At the PBE0-D3(BJ)/SMD//B3LYP-D4 level, Si-N cleavage by aqueous HO2⁻ (O-O bond preserved) in a Si(CH3)(NH2)2-NHSiH3 cluster representing SiCN (3 additional explicit water molecules, 1 M etchant, associative mechanism) (remark: this method missed its lab check; the change with temperature is unreliable; ωB97M-V's Si-N barriers are far below those from measured etch rates) shows a log₁₀(k_TST/s⁻¹) per bond (80 °C, [etchant] = 1 M) of 1.5.
According to PBE0-D3(BJ)/SMD//B3LYP-D4, OH⁻ attack on the Si-O bond of Si(OH)3-OH in water (no further explicit waters, etchant at 1 mol/L, associative path) (remark: this method missed its lab check; the change with temperature is unreliable; with so few waters the barrier may be far off) has a log₁₀(k_TST/s⁻¹) per bond (80 °C, [etchant] = 1 M) of 3.7.
According to r2SCAN-D4/SMD//B3LYP-D4, the aqueous-phase reaction of HF2⁻ with Ge(GeH3)(OH)2-GeH3 (Ge cluster model) that breaks the Ge-Ge bond (1 M etchant, +2 explicit H2O, direct reaction, no adduct formed) (remark: this method missed its lab check; the change with temperature is unreliable; ωB97M-V's barriers for Ge and SiGe are far above those from measured etch rates) has a log₁₀(k_TST/s⁻¹) per bond (80 °C, [etchant] = 1 M) of -4.7.
According to r2SCAN-D4/SMD//B3LYP-D4, oxidation of Si(OSiH3)3-H at its Si-H bond by H2SO5 in aqueous solution (Si native oxide cluster model) (stepwise oxidation by 1 molar preassociated etchant with 3 added explicit waters) (remark: this method missed its lab check; the change with temperature is unreliable) has a log10(k_Eyring/s⁻¹) per bond at 80 °C with 1 mol/L pre-associated etchant of -1.4 and a log10(k_Eyring/s⁻¹) per bond at 130 °C with 1 mol/L pre-associated etchant of -0.8.
According to LC-ωPBE-D3(BJ)/SMD//B3LYP-D4, the cleavage by aqueous H3PO4 of the Ti–N bond in a TiF3-NH2 cluster modeling the oxidized surface of titanium nitride (3 additional explicit water molecules, 1 M etchant, pathway in which the metal first binds the incoming group) (remark: this method missed its lab check; the change with temperature is unreliable; the metal has fewer neighbors than in many solids, so may react far more easily than its film; the metal may hold too few waters; ωB97M-V's barriers on metals are below measured ones) has a log₁₀(k_TST/s⁻¹) per bond (80 °C, [etchant] = 1 M) of 5.3 and a log₁₀(k_TST/s⁻¹) per bond (160 °C, [etchant] = 1 M) of 6.6.
According to r2SCAN-D4/SMD//B3LYP-D4, the aqueous cleavage of the Si-O bond of Si(OSiH3)(OH)2-OH (a cluster model of SiO2) by F⁻ with NH4⁺ (3 further explicit waters, etchant at 1 mol/L, its parts already together, associative path) (remark: this method missed its lab check; the change with temperature is unreliable) has a log10(k_Eyring/s⁻¹) per bond at 80 °C with 1 mol/L pre-associated etchant of 3.9.
At the PBE0-D3(BJ)/SMD//B3LYP-D4 level, aqueous-phase rupture of the Si–O linkage by H3PO4 in tin silicate modeled as the cluster SiF3-OSn(OH)3 (3 additional explicit water molecules, 1 M etchant, associative mechanism) (remark: this method missed its lab check; the change with temperature is unreliable; the metal has fewer neighbors than in many solids, so may react far more easily than its film; the metal may hold too few waters; forms with a further bridge, which can be much lower, were left out) shows a log₁₀(k_TST/s⁻¹) per bond (80 °C, [etchant] = 1 M) of 6.0 and a log₁₀(k_TST/s⁻¹) per bond (160 °C, [etchant] = 1 M) of 7.2.
At the ωB97M-V/C-PCM//B3LYP-D4 level, the aqueous cleavage of the In-P bond of In(OH)2(H2O)-PH2 (a cluster model of InP) by acid hydrolysis with H3O⁺ (2 further explicit waters, etchant at 1 mol/L, hydrolysis) (remark: this method missed its lab check; the change with temperature is unreliable; the metal has fewer neighbors than in many solids, so may react far more easily than its film; the metal may hold too few waters; ωB97M-V's barriers on metals are below measured ones) shows a log₁₀(k_TST/s⁻¹) per bond (80 °C, [etchant] = 1 M) of -1.6 and a log₁₀(k_TST/s⁻¹) per bond (160 °C, [etchant] = 1 M) of 1.0.
According to r2SCAN-D4/SMD//B3LYP-D4, the reaction of the HF2⁻ anion with SiF3–N(CH3)SiH3 (model compound for SiCN) that cleaves the Si–N linkage in water (3 additional explicit water molecules, 1 M etchant, associative mechanism) (remark: this method missed its lab check; the change with temperature is unreliable; ωB97M-V's Si-N barriers are far below those from measured etch rates) has a log₁₀(k_TST/s⁻¹) per bond (80 °C, [etchant] = 1 M) of 7.3.
According to ωB97M-V/C-PCM//B3LYP-D4, the cleavage by aqueous H3PO4 of the Ta–N bond in a TaO(OH)2-NHTaO(OH)2 cluster modeling the oxidized surface of tantalum nitride (3 additional explicit water molecules, 1 M etchant, pathway in which the metal first binds the incoming group) (remark: this method missed its lab check; the change with temperature is unreliable; another path, with a much lower barrier, may be taken instead; rough, as its top isn't a saddle; the metal has fewer neighbors than in many solids, so may react far more easily than its film; the metal may hold too few waters; ωB97M-V's barriers on metals are below measured ones; forms with a further bridge, which can be much lower, were left out) has a log₁₀(k_TST/s⁻¹) per bond (80 °C, [etchant] = 1 M) of 4.7 and a log₁₀(k_TST/s⁻¹) per bond (160 °C, [etchant] = 1 M) of 6.4.
At the LC-ωPBE-D3(BJ)/SMD//B3LYP-D4 level, the aqueous oxidation of the Ge-Ge bond of GeH-Ge at a corner of a ten-atom cage cut from germanium and capped with H, as on a (111) face (a cluster model of germanium) by H2O2 (oxidation in a single elementary step, 1 molar etchant, 3 more waters included explicitly) (remark: this method missed its lab check; the change with temperature is unreliable; B3LYP-D4 and ωB97M-V disagree, so the saddle may be misplaced; ωB97M-V's barriers for Ge and SiGe are far above those from measured etch rates) shows a log₁₀(k_TST/s⁻¹) per bond (80 °C, [etchant] = 1 M) of -19.2.
At the r2SCAN-D4/SMD//B3LYP-D4 level, the aqueous cleavage of the Si-Si bond of Si(OH)3-SiH2SiH3 (a cluster model of silicon) by HF2⁻ (3 further explicit waters, etchant at 1 mol/L, associative path) (remark: this method missed its lab check; the change with temperature is unreliable) shows a log₁₀(k_TST/s⁻¹) per bond (80 °C, [etchant] = 1 M) of 4.2.
At the ωB97M-V/C-PCM//B3LYP-D4 level, the aqueous cleavage of the Si-O bond of SiH(SiH3)2-OH (a cluster model of silicon) by F⁻ (3 additional explicit water molecules, 1 M etchant, associative mechanism) (remark: this method missed its lab check; the change with temperature is unreliable; rough, as its top isn't a saddle) shows a log₁₀(k_TST/s⁻¹) per bond (80 °C, [etchant] = 1 M) of -1.6.
At the PBE0-D3(BJ)/SMD//B3LYP-D4 level, the aqueous cleavage of the Si-N bond of Si(CH3)3-NHSiH3 (a cluster model of SiCN) by F⁻ with NH4⁺ (3 further explicit waters, etchant at 1 mol/L, its parts already together, associative path) (remark: this method missed its lab check; the change with temperature is unreliable; ωB97M-V's Si-N barriers are far below those from measured etch rates) shows a log10(k_Eyring/s⁻¹) per bond at 80 °C with 1 mol/L pre-associated etchant of 0.2.
According to PBE0-D3(BJ)/SMD//B3LYP-D4, Si–Ge bond cleavage in Si(GeH3)3-GeH3 (a cluster model of SiGe) by HF together with H3O⁺ in aqueous solution (3 additional explicit water molecules, 1 M preassociated etchant, direct pathway without adduct formation) (remark: this method missed its lab check; the change with temperature is unreliable; ωB97M-V's barriers for Ge and SiGe are far above those from measured etch rates) has a log10(k_Eyring/s⁻¹) per bond at 80 °C with 1 mol/L pre-associated etchant of -11.5.
According to PBE0-D3(BJ)/SMD//B3LYP-D4, the breaking of the Sn-O bond by H3PO4(aq) in tin silicate modeled as the cluster SnF3-OSi(OH)3 (3 additional explicit water molecules, 1 M etchant, pathway in which the metal first binds the incoming group) (remark: this method missed its lab check; the change with temperature is unreliable; the metal has fewer neighbors than in many solids, so may react far more easily than its film; the metal may hold too few waters; ωB97M-V's barriers on metals are below measured ones; forms with a further bridge, which can be much lower, were left out) has a log₁₀(k_TST/s⁻¹) per bond (80 °C, [etchant] = 1 M) of 2.9 and a log₁₀(k_TST/s⁻¹) per bond (160 °C, [etchant] = 1 M) of 4.7.
At the LC-ωPBE-D3(BJ)/SMD//B3LYP-D4 level, the aqueous cleavage of the Si-C bond of SiF3-C≡CH (a cluster model of a low-k film, as made or after a plasma) by acid hydrolysis with H3O⁺ (3 further explicit waters, etchant at 1 mol/L, associative path) (remark: this method missed its lab check; the change with temperature is unreliable; probably too high, as the hydronium must stay beside the bond) shows a log₁₀(k_TST/s⁻¹) per bond (80 °C, [etchant] = 1 M) of -7.6 and a log₁₀(k_TST/s⁻¹) per bond (160 °C, [etchant] = 1 M) of -5.7.
At the ωB97M-V/C-PCM//B3LYP-D4 level, the aqueous cleavage of the In-N bond of In(OH)F(H2O)-NHIn(OH)2(H2O) (a cluster model of InN) by HCl (3 further explicit waters, etchant at 1 mol/L, its parts already together, a path on which the metal first binds the new group) (remark: this method missed its lab check; the metal has fewer neighbors than in many solids, so may react far more easily than its film; the metal may hold too few waters; ωB97M-V's barriers on metals are below measured ones; forms with a further bridge, which can be much lower, were left out) shows a log10(k_Eyring/s⁻¹) per bond at 25 °C with 1 mol/L pre-associated etchant of 0.4.
At the PBE0-D3(BJ)/SMD//B3LYP-D4 level, the aqueous cleavage of the Ge-Ge bond of GeH(GeH3)2-GeH3 (a cluster model of germanium) by acid hydrolysis with H3O⁺ (3 further explicit waters, etchant at 1 mol/L, dissociative path) (remark: this method missed its lab check; the change with temperature is unreliable; ωB97M-V's barriers for Ge and SiGe are far above those from measured etch rates) shows a log₁₀(k_TST/s⁻¹) per bond (80 °C, [etchant] = 1 M) of -16.3 and a log₁₀(k_TST/s⁻¹) per bond (160 °C, [etchant] = 1 M) of -12.5.
At the LC-ωPBE-D3(BJ)/SMD//B3LYP-D4 level, H3PO4 attack on an Al(OH)2(H2O)-NHAl(OH)2(H2O) cluster representing AlN with Al–N bond rupture in aqueous medium (3 additional explicit water molecules, 1 M etchant, pathway in which the metal first binds the incoming group) (remark: this method missed its lab check; the change with temperature is unreliable; the metal has fewer neighbors than in many solids, so may react far more easily than its film; the metal may hold too few waters; ωB97M-V's barriers on metals are below measured ones; forms with a further bridge, which can be much lower, were left out) shows a log₁₀(k_TST/s⁻¹) per bond (80 °C, [etchant] = 1 M) of 3.9 and a log₁₀(k_TST/s⁻¹) per bond (160 °C, [etchant] = 1 M) of 5.7.
At the r2SCAN-D4/SMD//B3LYP-D4 level, the aqueous cleavage of the Si-O bond of Si(CH3)2-O in the ring Si(CH3)2O(SiH2O)3 (a cluster model of a low-k organosilicate) by F⁻ (3 further explicit waters, etchant at 1 mol/L, associative path) (remark: this method missed its lab check; the change with temperature is unreliable) shows a log₁₀(k_TST/s⁻¹) per bond (80 °C, [etchant] = 1 M) of -0.1.
At the LC-ωPBE-D3(BJ)/SMD//B3LYP-D4 level, HCl attack on a GeH2(OH)-SeGeH3 cluster representing GeSe with Ge–Se bond rupture in aqueous medium (microsolvated by 3 additional H2O, c(preassociated etchant) = 1 mol/L, associative path) (remark: this method missed its lab check; the change with temperature is unreliable) shows a log10(k_Eyring/s⁻¹) per bond at 80 °C with 1 mol/L pre-associated etchant of 3.1.
According to ωB97M-V/C-PCM//B3LYP-D4, HF2⁻ attack on the Si-O bond of the cluster Si(OH)3-OC(O)CH3 representing deposited SiO2, aqueous phase (3 additional explicit water molecules, 1 M etchant, associative mechanism) (remark: this method missed its lab check; the change with temperature is unreliable) has a log₁₀(k_TST/s⁻¹) per bond (80 °C, [etchant] = 1 M) of 7.1.
At the LC-ωPBE-D3(BJ)/SMD//B3LYP-D4 level, acid-promoted Zr-O bond hydrolysis of Zr(OSiH3)2(OH)-OSiH3 by H3O⁺ in aqueous solution (cluster model of Zr silicate) (extra explicit H2O: 3, etchant: 1 mol/L, reaction type: hydrolysis) (remark: this method missed its lab check; the change with temperature is unreliable; the metal has fewer neighbors than in many solids, so may react far more easily than its film; the metal may hold too few waters; ωB97M-V's barriers on metals are below measured ones; forms with a further bridge, which can be much lower, were left out) shows a log₁₀(k_TST/s⁻¹) per bond (80 °C, [etchant] = 1 M) of 6.1 and a log₁₀(k_TST/s⁻¹) per bond (160 °C, [etchant] = 1 M) of 7.5.
According to ωB97M-V/C-PCM//B3LYP-D4, the aqueous cleavage of the Si-O bond of Si(OH)3-OB(OH)3⁻ (a cluster model of borosilicate glass) by two HF (microsolvated by 3 additional H2O, c(preassociated etchant) = 1 mol/L, associative path) (remark: this method missed its lab check; the change with temperature is unreliable) has a log10(k_Eyring/s⁻¹) per bond at 80 °C with 1 mol/L pre-associated etchant of 5.1.
According to r2SCAN-D4/SMD//B3LYP-D4, Si–O bond scission of Si(OH)2–O by HF together with H3PO4 in water, cyclic Si(OH)2O(SiH2O) (cluster model for strained SiO2) (microsolvated by 3 additional H2O, c(preassociated etchant) = 1 mol/L, associative path) (remark: this method missed its lab check; the change with temperature is unreliable) has a log10(k_Eyring/s⁻¹) per bond at 80 °C with 1 mol/L pre-associated etchant of 9.3 and a log10(k_Eyring/s⁻¹) per bond at 160 °C with 1 mol/L pre-associated etchant of 8.1.
At the LC-ωPBE-D3(BJ)/SMD//B3LYP-D4 level, the aqueous cleavage of the Sc-O bond of Sc(OH)2(H2O)-OSi(OH)3 (a cluster model of a silicate of Sc) by acid hydrolysis with H3O⁺ (3 further explicit waters, etchant at 1 mol/L, hydrolysis) (remark: this method missed its lab check; the change with temperature is unreliable; the metal has fewer neighbors than in many solids, so may react far more easily than its film; the metal may hold too few waters; ωB97M-V's barriers on metals are below measured ones; forms with a further bridge, which can be much lower, were left out) shows a log₁₀(k_TST/s⁻¹) per bond (80 °C, [etchant] = 1 M) of 4.7 and a log₁₀(k_TST/s⁻¹) per bond (160 °C, [etchant] = 1 M) of 6.0.
At the LC-ωPBE-D3(BJ)/SMD//B3LYP-D4 level, the aqueous cleavage of the Si-C bond of Si(OH)3-CH3 (a cluster model of a low-k organosilicate) by HF (2 further explicit waters, etchant at 1 mol/L, associative path) (remark: this method missed its lab check; the change with temperature is unreliable) shows a log₁₀(k_TST/s⁻¹) per bond (80 °C, [etchant] = 1 M) of -14.4.
At the ωB97M-V/C-PCM//B3LYP-D4 level, the aqueous cleavage of the Ti-O bond of TiF3-OTi(OH)3 (a cluster model of TiO2) by F⁻ (3 further explicit waters, etchant at 1 mol/L, a path on which the metal first binds the new group) (remark: this method missed its lab check; the change with temperature is unreliable; the metal has fewer neighbors than in many solids, so may react far more easily than its film; the metal may hold too few waters; ωB97M-V's barriers on metals are below measured ones; forms with a further bridge, which can be much lower, were left out) shows a log₁₀(k_TST/s⁻¹) per bond (80 °C, [etchant] = 1 M) of 3.0.
According to LC-ωPBE-D3(BJ)/SMD//B3LYP-D4, the aqueous cleavage of the Ti-N bond of TiF3-NH2 (a cluster model of the oxidised surface of a nitride of Ti) by HO2⁻ (keeping its O-O bond) (3 further explicit waters, etchant at 1 mol/L, a path on which the metal first binds the new group) (remark: this method missed its lab check; the change with temperature is unreliable; the metal has fewer neighbors than in many solids, so may react far more easily than its film; the metal may hold too few waters; ωB97M-V's barriers on metals are below measured ones) has a log₁₀(k_TST/s⁻¹) per bond (80 °C, [etchant] = 1 M) of 6.9.
According to PBE0-D3(BJ)/SMD//B3LYP-D4, the aqueous cleavage of the Si-N bond of Si(CH3)(OH)2-NHSiH3 (a cluster model of SiCN) by H2PO4⁻ (3 further explicit waters, etchant at 1 mol/L, associative path) (remark: this method missed its lab check; the change with temperature is unreliable; ωB97M-V's Si-N barriers are far below those from measured etch rates) has a log₁₀(k_TST/s⁻¹) per bond (80 °C, [etchant] = 1 M) of 1.5 and a log₁₀(k_TST/s⁻¹) per bond (160 °C, [etchant] = 1 M) of 1.5.
At the PBE0-D3(BJ)/SMD//B3LYP-D4 level, the aqueous cleavage of the Hf-O bond of Hf(OH)3-OTi(OH)3 (a cluster model of doped or mixed HfO2) by H3PO4 (3 further explicit waters, etchant at 1 mol/L, a path on which the metal first binds the new group) (remark: this method missed its lab check; the metal has fewer neighbors than in many solids, so may react far more easily than its film; the metal may hold too few waters; ωB97M-V's barriers on metals are below measured ones; forms with a further bridge, which can be much lower, were left out) shows a log₁₀(k_TST/s⁻¹) per bond (25 °C, [etchant] = 1 M) of -0.4.